Computed values

With HSE06+D3(BJ), we obtain for alpha-selenium dioxide a calculated minimum direct energy gap of 5.311 eV and a median optical transition energy of 8.553 eV.

Calculations on NaScAs2O7 in C2, monoclinic ((001)-plane biaxial strain: +1%) with HSE06 hybrid DFT yield a calculated minimum direct energy gap of 5.773 eV, an energy relative to the unstrained structure of 0.925 meV/atom and a mean biaxial stress (tension positive) of 1.333 GPa.

With HSE06 hybrid DFT, we obtain for K2HfHF5 in Amm2, orthorhombic (at 8 GPa) a calculated minimum direct energy gap of 7.116 eV and a median optical transition energy of 14.95 eV.

Calculations on In3PAsSb in Pm, monoclinic (-3.6% strain along the [100] axis, no transverse cell relaxation) with B1WC yield a calculated minimum direct energy gap of 0.414 eV and a median optical transition energy of 4.102 eV.

Calculations on Sc2O3 in Pbca (+3.6% biaxial strain in the (100) plane, other dimensions held) with GW (G₀W₀@r²SCAN) yield a calculated minimum direct energy gap of 6.255 eV. Measurements on unstrained Sc2O3 (cubic, Ia-3) find a band gap of 6.0 eV.

Calculations on scheelite lutetium niobate with DSH+SOC yield a calculated minimum direct energy gap of 6.776 eV.

Calculations on BaCaBiBr in R-3m, rhombohedral with HSE06 hybrid DFT yield a calculated minimum direct energy gap of 2.463 eV.

With HSE03, we obtain for SnTeSe4 in C2/m, monoclinic a calculated minimum direct energy gap of 0.849 eV and a m_h* (harmonic average over directions) of 0.406 m_0.

Calculations on C4H5F2NO2 in P21/c (at 3 GPa) with HSE06+D3(BJ) yield a calculated minimum direct energy gap of 7.230 eV.

With r²SCAN+D3(BJ), we obtain for Al3P2As in P3m1, trigonal (at 2 GPa) a calculated minimum direct energy gap of 2.871 eV.

With HSE06 hybrid DFT, we obtain for NaBaCoH6 in F-43m, cubic (sheared by +3.38% between the [110] and [001] axes) a calculated minimum direct energy gap of 4.427 eV, an energy relative to the unstrained structure of 0.564 meV/atom and a shear stress τ of 0.440 GPa.

Calculations on C2H8CaN2O4Te2 in P2_1/c, monoclinic (at 8 GPa) with DFT-LDA yield a calculated minimum direct energy gap of 2.937 eV.